μ-phase Fe6Ta7
functional: PBE
formation enthalpy: -0.20 eV per atom